Computed values

formula  space group  system  method  remark  result
clean Rh(111)  -  reaction N2H4 → NHNH2* + H* (dissociative adsorption), surface cell area 0.99 nm²  r2SCAN+rVV10  r2SCAN+rVV10's magnetism here may be an artefact  transition-state interatomic distance of the H–N bond broken in the reaction 1.55 angstrom; lower bound on the TS imaginary frequency 887 cm-1
non-crystalline In–Ga–Zn oxide with [In]:[Ga]:[Zn] = 1:1:2  -  Zn atom (bonded to 4 O; 3.58 Å from the defect) at an O vacancy (charge +2; the missing O was bonded to 1 In, 1 Ga and 2 Zn; nearest metals Zn at 1.7 Å, In at 2.3 Å, Ga at 2.5 Å, Zn at 3.1 Å and Zn at 3.3 Å)  HSE06 on r2SCAN geometries  such values missed their lab check; a learned potential made the glass; includes a lasting rearrangement of the glass  C_Q(⁶⁷Zn) 24.6 MHz
amorphous InGaZnO4 of low density (5.24 g/cm³)  -  Ga atom (bonded to 4 O at 1.83 to 1.90 Å), defect-free, quenched sample 1  r2SCAN meta-GGA  such values missed their lab check; a learned potential made the glass  nuclear quadrupole coupling constant C_Q of ⁷¹Ga 14.1 MHz; EFG asymmetry parameter η 0.60
wurtzite AlN alloyed with Ca and Zr at 8.33% and 8.33% of the cation sites, respectively  -  unstressed, disorder represented by a single Al₄₀Ca₄Zr₄N₄₈ quasirandom cell  DFT-LDA  the same calculation in r2SCAN+rVV10 missed its lab check  thickness-extensional coupling factor squared, k_t² 11.5 %
solid AgCl  Fm-3m  etch reaction AgCl(s) + 2 PMe3(g) → AgCl(PMe3)2(g)  ωB97M-V//r2SCAN+rVV10  only r2SCAN+rVV10 has a lab check's verdict  energy change of the overall reaction per etched atom -0.10 eV
reaction CoCp(CO)2* → Co(cyclo[CCHCHCHCH])(CO)2* + H* on Co(0001)  -  -  harmonic transition-state theory on RPBE//rev-vdW-DF2  a lower path, on which other bonds change too, may exist  base-10 logarithm of the forward reaction rate constant in s⁻¹ at 200 °C 3.1; base-10 logarithm of the forward reaction rate constant in s⁻¹ at 300 °C 4.9; base-10 logarithm of the forward reaction rate constant in s⁻¹ at 400 °C 6.1; base-10 logarithm of the per-site reverse rate constant in s⁻¹ at 300 °C and unit coverages 7.4; log10 γ at 300 °C, γ = reaction probability per gas-surface collision -10.1
diamond cubic Si  Fd3̄m, no. 227  complex of a substitutional aluminum dopant and a substitutional gold dopant (Al_Si–Au_Si), net spin moment: 1 μB for charge -1, 0 μB for charge -2  r2SCAN meta-GGA  one charge would lose its carrier to a band; such energies were too low in their lab check  vertical photoluminescence energy for hole capture at charge -2 0.74 eV
dissociative attachment process e + IrOCl₃ → Cl⁻ + IrOCl₂ in the gas phase  -  -  ωB97M-V//ωB97X-D3(BJ)  not checked against measurements  0 K thermochemical threshold energy -1.58 eV
monoclinic ZrO2  P21/c  Ru migration by the interstitial mechanism, path: the lowest for long-range travel along one line, charge +4  HSE06 hybrid DFT  a rival form or path lies close; the supercell may bias an open shell's anisotropy; not checked against measurements  slope of migration energy vs. tensile biaxial strain in the (001) plane -145 meV/%; strain derivative of the migration barrier for uniaxial stress along [100] (tensile strain positive) 25 meV/%
Hf(NEt2)4 adsorbed on TiN(111), with a full layer of O in the places of the next N  -  coverage 0.68 per nm², intact  rev-vdW-DF2  not checked against measurements; an idealized termination; a bond of the surface opens  electronic adsorption energy ΔE_ads, exothermic negative -1.78 eV
orthorhombic Ni₅Al₃  Cmmm, no. 65  nickel-on-aluminum antisite (Ni_Al), Wyckoff multiplicity 2, point symmetry D2h, axes chosen so that b > a  r2SCAN meta-GGA  -  relaxation volume in a 128-site supercell -3.7 Å3; Q_Bader(Ni), antisite -0.37 e
(101) surface of α-cristobalite SiO₂ with a single-silanol density of 4.9 nm⁻²  -  W atom (in F5W; bonded to 5 F, and to O of the surface) of the adsorbed product of the step O-H* + WF6 → O-WF5* + HF, surface coverage 0.61 nm⁻²  PBEsol ΔSCF on r2SCAN+rVV10 geometries  its lab check passed, but had no case like this; its calibration, in a metal, may not carry over; the product may have lower forms; less sure, as electrons probably drifted into a level that the hole pulls down; functionals disagree widely; less sure for a transition metal in a compound  W 4f7/2 XPS binding energy referred to the vacuum level of the surface before adsorption and calibrated to a single measured peak 43.39 eV